First-principles data

With DFT-LDA, we obtain for the point defect Ag_{Ir} in Y2IrSi2 (C2/m, #12) (1 out of 6) (remark: doubtful: it includes the strain energy of another functional's geometry) a substitution energy of 1.76 eV.
Calculations on Hg3SSeTe (Imm2) with DFT (r2SCAN) yield a volume of 30.3 Å³ per atom.
Calculations on the point defect O_{i}⁰ in ordered CsLi2As0.5Sb0.5 (Pmm2, #25) (32-atom simulation cell, with respect to the elemental phases) with DFT (PBEsol) yield a formation energy of -2.51 eV.
With DFT (r2SCAN), we obtain for the point defect Va_{V}⁰ in KAg2VO4 (I-42m, #121) (32-atom simulation cell, with respect to the elemental phases) a formation energy of 14.08 eV.
Calculations on the (11-20) surface plane of Ta4Al2CN (P-3m1, #164) (film 6.0 angstroms in thickness) with hybrid DFT (HSE06) (remark: doubtful: it includes the strain energy of another functional's geometry) yield a surface energy of 2.72 J/m².
With DFT-LDA, we obtain for the point defect Sb_{Se} (next to 1 As and 1 Se) in As2Se5 (Fdd2, #43) (1 out of 20) (remark: doubtful) a net spin moment of the cell of 1 μB and a largest spin moment on one atom of 0.655 μB.
Calculations on ScTe (P63/mmc) with DFT (PBEsol) yield a density of states within about 0.4 eV of the Fermi level of 0.622 states/eV per atom.
Calculations on the (100) surface plane of YScCr2O8 (I-4m2, #119) (film 3.5 angstroms in thickness) with DFT (r2SCAN) yield a work function of 4.99 eV.
With DFT (PBEsol), we obtain for Ti2FeCoSb2 (I-42d, #122) a density of states within about 0.4 eV of the Fermi level of 0.982 states/eV per atom, a spin polarisation near the Fermi level of -26.77 % and a largest spin moment on one atom of 0.815 μB.
With DFT (r2SCAN), we obtain for the (100) surface plane of EuNiGe3 (I4mm, #107) (film 8.6 angstroms in thickness) a net magnetic moment of 1.36 μB per atom.
Calculations on the point defect Al_{Nb} in Nb2O5 (P-1, #2) (1 out of 8) with DFT (PBEsol) (remark: doubtful: it relaxed to a cell whose proportions differ from the given one's by over 8%) yield a substitution energy of 4.02 eV.
With rVV10, we obtain for the point defect Cu_{Ag} in AgSe2O5 (P-1, #2) (1 out of 4) (remark: doubtful) a largest spin moment on one atom of 0.485 μB.